Simulation summary

ThScAu2InSn (P-4m2, #115)
functional: AFQMC on the volume (against r²SCAN)
relative AFQMC correction to the equilibrium volume: -2.3 %

ZnCO3·5H2O (P1, #1)
functional: AFQMC on the volume (against r²SCAN+rVV10)
relative AFQMC correction to the equilibrium volume: 3.5 %